* cubic Ga4 W1 in Im-3m, (110) facet: r2SCAN meta-GGA (remark: on (110), O next to W, H to Ga) barrier to splitting gaseous H2O in r2SCAN 0.14 eV, barrier to splitting adsorbed H2O in r2SCAN 0.59 eV, transition-state energy for splitting H2O in r2SCAN 0.14 eV
* monoclinic B3 Ga2 O9 Tl1 in C2/c: r2SCAN meta-GGA electronic permittivity by r2SCAN 3.77
* trigonal Mg1 Pd2 Zn2 in P-3m1, (01-11) facet: RPBE adsorption energy of H by RPBE -0.11 eV
* trigonal Cd1 S1 Se1 Zn1 in P3m1: r2SCAN meta-GGA magnetic moment 0.0 μB per atom
* monoclinic Al1 Lu1 O6 Y2 in P21/c: r2SCAN meta-GGA bulk modulus 186 GPa
* trigonal Al1 Be2 Ir3 in P-3m1: r2SCAN meta-GGA magnetic moment 0.0 μB per atom
* triclinic O6 Tl2 W1 in P-1: r2SCAN meta-GGA (remark: no self-trapped carrier was found) electron self-trapping energy 0.00 eV
* tetragonal Li1 Os4 Ta3 in P4/mmm, (312) facet: r2SCAN meta-GGA surface energy 3.3 J/m²
* GaOF in Pmmn: r²SCAN+rVV10 formation energy -2.4 eV per atom
* orthorhombic Ge3 Sc2 Zr1 in Cmcm, (010) facet: r2SCAN meta-GGA work function 3.0 eV
* tetragonal Cr8 Mn1 in I4/mmm: r2SCAN meta-GGA shear modulus 108 GPa, Young's modulus 225 GPa
* monoclinic As4 Cl1 Cs3 O12 Ta2 in P21/m, germanium-on-arsenic substitution: the study of a defect (r²SCAN, against HSE06's band edges) dopant's formation energy in mid-gap 1.32 eV
* orthorhombic Os1 S1 Te1 in Pbca: r²SCAN+rVV10 magnetic moment 0.0 μB per atom
* rhombohedral Cs2 F1 O12 Sb4 Y1 in R-3: r²SCAN+rVV10 bulk modulus 47 GPa
* tetragonal K1 La1 Na1 O5 Ta1 in P4/nmm: r2SCAN meta-GGA density 5.52 g/cm³, energy above competing phases -21 meV/atom, cohesive energy 6.09 eV/atom
* triclinic Ge1 O3 Tl2 in P-1: HSEsol formation energy -1.2 eV per atom
* trigonal Bi1 Cu1 P2 Se6 in P-31c: HSE06+D3 formation energy -0.2 eV per atom
* Ta5Ni35CuIn5Te4 in Amm2: r2SCAN meta-GGA bulk modulus 161 GPa
* orthorhombic Ni1 Sc1 Y2 in Pnma, (010) facet: RPBE (remark: on (010), next to Y) barrier to splitting gaseous CH4 in RPBE 0.77 eV, transition-state energy for splitting CH4 in RPBE 0.77 eV
* Mg2PtTi2O8 in C2/m, (110) surface: r2SCAN meta-GGA surface energy 1.1 J/m²
* Cs2MgTe2 in P42/mcm: r²SCAN+rVV10 bulk modulus 16 GPa
* orthorhombic Mo1 Ta1 Te4 in Pmn21: r²SCAN+D4 formation energy -0.4 eV per atom
* triclinic Cu5 In1 Se8 Si2 in P1, (-111) facet: r2SCAN meta-GGA (remark: may be polar) surface energy 0.4 J/m²
* cubic Ga2 Pd1 Pt1 in Fm-3m: r2SCAN meta-GGA shear modulus 24.3 GPa, Young's modulus 69.6 GPa
* tetragonal Al6 Ca1 Li2 N8 Sr1 in P42/m: r2SCAN meta-GGA shear modulus 94 GPa, Young's modulus 231 GPa
* M'-dysprosium tantalate: r2SCAN meta-GGA (remark: 4f levels left out) calculated band gap 4.6 eV
* CsZnCoTe3 in C2221: r²SCAN+rVV10 bulk modulus 15 GPa
* tetragonal Ge1 Ra4 Te2 in I-42d: r²SCAN+rVV10 shear modulus 15 GPa, Young's modulus 38 GPa
* alpha-gallium oxide in R-3c, ion: H, by: interstitial, directions: 3: a learned potential (on structures that it relaxed and DFT didn't) migration barrier for interstitial H in all three directions, by a learned potential 0.84 eV
* tetragonal K1 Na2 O4 P1 in I-42m: a learned potential, on slabs that it relaxed and DFT didn't mean surface energy of the equilibrium shape, from slabs that a learned potential relaxed and DFT didn't 0.53 J/m², share of the equilibrium shape on its main form of face, from slabs that a learned potential relaxed and DFT didn't 97 %, flatness of the equilibrium shape, from slabs that a learned potential relaxed and DFT didn't 1.1, elongation of the equilibrium shape, from slabs that a learned potential relaxed and DFT didn't 1, sphericity of the equilibrium shape, from slabs that a learned potential relaxed and DFT didn't 0.86
* Li7Hf14N18 in C2/m, compare: mixture: DFT-LDA volume in LDA 10.40 Å³ per atom, formation energy in LDA -1.839 eV per atom
* trigonal B8 Cd2 Hf5 in P-3m1: r2SCAN meta-GGA formation energy -0.9 eV per atom